DFT results

| Compound | Case | Theory | Remark | IR intensity per cell summed over both in-plane directions [km/mol] |
|---|---|---|---|---|
| amorphous SiO<sub>2</sub> with 4.1 OH/nm² | band of the O-H stretch of hydrogen-bonded OH bonded to Si (the higher in wavenumber of 2 such; 2 modes per cell) at the reacting site before the step O-H* + (O)2Hf(C5H5)(NMe2)* → (O)3Hf(C5H5)* + HNMe2 (earlier: HfCp(NMe2)3 binds at O-H and loses NMe2 as HNMe2, then the grafted group loses NMe2 as HNMe2 to another O-H), 1.5 nm² cell | DFT-PBEsol | not checked against measurements; one small patch, and a learned potential made the glass; rough, from few k-points | 2400 |